First-principles data

orthorhombic Co2FeY2 (Immm)
functional: r2SCAN
compression modulus: 92 GPa

rhombohedral Al2C2NTi5 (R-3m)
functional: r2SCAN
compression modulus: 166 GPa

monoclinic CuLuO8W2 (P2/c)
functional: r2SCAN+rVV10
compression modulus: 125 GPa

monoclinic GeN4SnZn2 (Pc)
functional: r2SCAN
compression modulus: 167 GPa

rhombohedral As2Ga2O7Sr (R32)
functional: r2SCAN
compression modulus: 68 GPa

monoclinic KMnNaO2 (C2/m)
functional: r2SCAN+U
compression modulus: 42 GPa

trigonal BaNiO6Os (P312)
functional: r2SCAN
compression modulus: 79 GPa

orthorhombic GaO4Sb (Cmmm)
functional: r2SCAN
compression modulus: 210 GPa

hexagonal FeGeSc (P-62m)
functional: r2SCAN
compression modulus: 111 GPa

Zr3ZnO (Cmcm)
functional: r2SCAN+rVV10
compression modulus: 147 GPa

tetragonal Cd2GeS4 (I-42m)
functional: r2SCAN+rVV10
compression modulus: 36 GPa

ZnTeO4 (P21/c)
functional: r2SCAN+rVV10
compression modulus: 151 GPa

orthorhombic Ir3Lu2Si5 (Ibam)
functional: r2SCAN
compression modulus: 181 GPa

Sc2TaC2 (C2/c)
functional: r2SCAN
compression modulus: 149 GPa

orthorhombic GeNi (Pnma)
functional: r2SCAN
compression modulus: 149 GPa

Tc2PdPt8 (C2/m)
functional: r2SCAN
compression modulus: 270 GPa

Y3Sb5O12 (I-43m)
functional: r2SCAN
compression modulus: 72 GPa

rhombohedral Ba6Ni5O15 (R32)
functional: r2SCAN
compression modulus: 109 GPa

YMgAl (P-62m)
functional: r2SCAN
compression modulus: 60 GPa

M'-O4TaY (P2/c)
functional: r2SCAN
compression modulus: 157 GPa

Y4SiS3 (I4/mmm)
functional: r2SCAN
compression modulus: 89 GPa

tetragonal BaSb2Zn (I4/mmm)
functional: r2SCAN
compression modulus: 41 GPa

tetragonal Nb4O9Sr2Ta (P4/mmm)
functional: r2SCAN
compression modulus: 199 GPa

orthorhombic Au2Ba6Pd (Pnnm)
functional: r2SCAN
compression modulus: 17 GPa